With r2SCAN+rVV10 with HSE06 band edges, we obtain for MoTe$_{2}$ (0001) (P6$_{3}$/mmc) grown on MgO (100) (Fm$\bar{3}$m) a valence-band edge of MoTe$_{2}$ above that of MgO of 1.22 eV and a conduction-band edge of MoTe$_{2}$ above that of MgO of -4.26 eV.
With r2SCAN+rVV10 with HSE06 band edges, we obtain for Cu(111) on Ga2O3(010) (β-gallia structure) an electron Schottky barrier of 1.36 eV. As measured, Cu on Ga2O3 (β) has a Schottky barrier for electrons of 1.32 eV (film, 1.6e+18 carriers per cm³, n-type, sputtered contact on PLD epilayer, ideality factor 1.03, I-V).
With r2SCAN+rVV10 with HSE06 band edges, we obtain for Im-3m W(110) on I4/mmm BaO2(001) (remark: this method failed a lab check: a barrier's change between two metals on one substrate) an electron Schottky barrier of 3.03 eV and a hole Schottky barrier of 0.82 eV.
Calculations on a film of PdTe (10$\bar{1}$0) (P6$_{3}$/mmc) on CuBS$_{2}$ (110) (I$\bar{4}$2d) with r2SCAN+rVV10 (remark: this method failed a lab check: work of separation) yield a work of separation of 0.37 J/m^2.
With r2SCAN+rVV10 with HSE06 band edges, we obtain for BeF$_{2}$ (10$\bar{1}$0) (P3$_{1}$21) grown on BeSe (110) (F$\bar{4}$3m) a valence-band edge of BeF$_{2}$ above that of BeSe of -5.91 eV and a conduction-band edge of BeF$_{2}$ above that of BeSe of 1.82 eV.
Calculations on I4/mmm NbPd3(112) on R-3 La4Ti3O12(0001) with r2SCAN+rVV10 (remark: this method failed a lab check: work of separation) yield a work of separation of 1.65 J/m^2.
Calculations on a film of Ir (111) (Fm$\bar{3}$m) on Pm (0001) (P6$_{3}$/mmc) with r2SCAN+rVV10 yield a work of separation of 4.48 J/m^2, a d$_{min}$ (film–substrate) of 2.60 Å and a contact potential V$_{c}$ of 2.23 eV.
Calculations on Ba0.5Ca0.5HfO3/Sr0.5Ca0.5ZrO3 on Ba0.5Ca0.5HfO3(001) with a dielectric-dependent hybrid+SOC (remark: this method failed a lab check: barrier for electrons) yield a conduction-band edge of Sr$_{0.5}$Ca$_{0.5}$ZrO$_{3}$ above that of Ba$_{0.5}$Ca$_{0.5}$HfO$_{3}$ of -0.054 eV.
With a dielectric-dependent hybrid+SOC, we obtain for the β-(Al$_{x}$Ga$_{1-x}$)$_{2}$O$_{3}$ (x = 0.25)/β-(Al$_{x}$Ga$_{1-x}$)$_{2}$O$_{3}$ (x = 0.625) interface on β-Al$_{1.25}$In$_{0.25}$Ga$_{0.5}$O$_{3}$($\bar{2}$01) (remark: this method failed a lab check: barrier for holes) a valence-band edge of β-Al$_{0.5}$Ga$_{1.5}$O$_{3}$ above that of β-Al$_{1.25}$Ga$_{0.75}$O$_{3}$ of 0.248 eV.
Calculations on P63/mmc WS2(0001) on C2/c SnNb2O6(100) with r2SCAN+rVV10 yield a work of separation of 0.22 J/m^2, a d$_{min}$ (film–substrate) of 3.42 Å and an interfacial dipole energy of 0.12 eV.
With r2SCAN+rVV10 with HSE06 band edges, we obtain for LaAlO$_{3}$ (110) (Pm$\bar{3}$m) grown on SiO$_{2}$ (110) (I$\bar{4}$2d) a valence-band edge of LaAlO$_{3}$ above that of SiO$_{2}$ of 1.99 eV and a conduction-band edge of LaAlO$_{3}$ above that of SiO$_{2}$ of -0.97 eV. When the interface of SiO2 with LaAlO3 is measured, the valence band offset is 2.5 eV (LaAlO3's edge is the higher).
With r2SCAN+rVV10, we obtain for a film of LuIr$_{2}$ (111) (Fd$\bar{3}$m) on Al$_{2}$O$_{3}$ (01$\bar{1}$2) (R$\bar{3}$c) a d$_{min}$ (film–substrate) of 2.12 Å and an interfacial dipole energy of 0.28 eV.